Computed values

BaBi [P63/mmc] / r2SCAN meta-GGA / calculated bandgap 0.00 eV